Computed values

Compound & Space group & Case & Functional & Remark & Result \\
\hline
AuCu6Sn5 & Pm & - & optB88-vdW & - & density of states within about 0.4 eV of the Fermi level 0.369 states/eV per atom \\
Ti2Ni2Al & P4/mbm & (1 0 0) facet, 10.1 Å film & HSEsol & - & density of states within about 0.2 eV of the Fermi level 0.606 states/eV per atom \\
CaRh3O4 & Pm-3n & F atom occupying an O lattice site, 1 in 16 & r²SCAN & - & substitution energy -0.31 eV \\
Au3In3BiSb2 & P3m1 & Pt atom occupying an Au lattice site (next to 4 In and 4 Sb), 1 in 12 & optB88-vdW & doubtful: it includes the strain energy of another functional's geometry & substitution energy -0.69 eV \\